Simulation summary

formula & system & method & remark & result \\
\hline
free-standing (011) slab of monoclinic (P21/c) HfO2 with 8 cation layers & 3 HCl adsorbed on each surface per 37 Å² cell & r2SCAN+rVV10 & not checked against measurements & average bond length of surface Cl bonded to 1 cation 2.40 Å; mean QTAIM charge of surface chlorine bonded to 1 cation -0.64 e; mean Bader charge on ClH at the surface with no bonds to cations -0.02 e; average surface M–O_3c bond length 2.08 Å; Bader partial charge averaged over surface oxygen atoms bridging 3 cations -1.30 e; mean cation–OH bond distance for 2-fold coordinated OH at the surface 2.09 Å \\
free-standing (011) slab of polar orthorhombic (Pca21) Hf0.5Zr0.5O2 with 8 cation layers & spontaneous polarization along c, Hf and Zr on alternating atomic planes, positive surface decorated with Cl⁻ and negative surface with H⁺, each at 1 per 37 Å² & r2SCAN+rVV10 & not checked against measurements & mean bond length of Cl bound to 1 cation (at the polarization's positive face) 2.36 Å; mean Bader charge of Cl bound to 1 cation (at the polarization's positive face) -0.64 e; average bond length of 2-fold coordinated O at the positive polar surface 1.98 Å; mean Bader partial charge on oxygen atoms bridging 2 cations at the face toward which the polarization points -1.25 e; average bond length of 3-fold coordinated O at the positive polar surface 2.10 Å; mean Bader partial charge on oxygen atoms bridging 3 cations at the face toward which the polarization points -1.29 e \\
free-standing (001) slab of monoclinic (P21/c) ZrO2 with 6 cation layers & exchange of one O for 2 Cl on both faces, 1 per face per 27 Å² cell & r2SCAN+rVV10 & not checked against measurements & average bond length of surface Cl bonded to 1 cation 2.40 Å; mean QTAIM charge of surface chlorine bonded to 1 cation -0.64 e; average surface M–Cl_2c bond length 2.64 Å; Bader partial charge averaged over surface chlorine atoms bridging 2 cations -0.67 e; average surface M–O_3c bond length 2.11 Å; Bader partial charge averaged over surface oxygen atoms bridging 3 cations -1.28 e \\